DFT results

an intermediate of the gas-phase reaction MoOCl4 + Si(OSiH3)3 → MoCl4 + Si(O)(OSiH3)3, doublet, with both the old and the new bonds; second reactant: a molecular model of an E′ centre, which is a threefold Si with an unpaired electron; surface modeled: silica by ωB97M-V//ωB97X-D3(BJ) (remark: not checked against measurements) -> enthalpy at 298 K relative to the separated reactants -373.4 kJ/mol
amorphous hydrogenated silicon carbide (a-SiC:H) containing 42 at.% hydrogen (Si40C44H60 model), one H2 molecule, at one cell's bottleneck, centred 1.23 Å from the nearest atom of the undisturbed glass, closest contact H to H 1.76 Å, at the transition state by r2SCAN+rVV10 (remark: the glass is a bond-switching model) -> harmonic wavenumber of the guest with the glass held still (highest mode) 4370 cm-1, harmonic wavenumber of the guest with the glass held still (2nd highest mode) 600 cm-1, harmonic wavenumber of the guest with the glass held still (3rd highest mode) 430 cm-1, harmonic wavenumber of the guest with the glass held still (4th highest mode) 410 cm-1, harmonic wavenumber of the guest with the glass held still (5th highest mode) 250 cm-1